First-principles data

a free-standing (010) film of 2 cation layers cut from non-polar orthorhombic (Pbcn) Hf0.5Zr0.5O2, indexed on a 4.9 × 5.7 × 5.2 Å cell, Hf and Zr in alternate planes, bare by r2SCAN+rVV10 (remark: not checked against measurements) → energy of the crystal that it was cut from relative to the bulk monoclinic (P21/c) phase 131.9 meV per cation
a free-standing (111) film of 5 cation layers cut from polar orthorhombic (Pca21) HfO2, polar axis c, 1×2 cell, with 1 × (OH⁻ added on the positive face and H⁺ added on the negative face) per 90 Å² cell by r2SCAN on r2SCAN+rVV10 geometries (remark: not checked against measurements) → energy of the crystal that it was cut from relative to the bulk monoclinic (P21/c) phase 61.7 meV per cation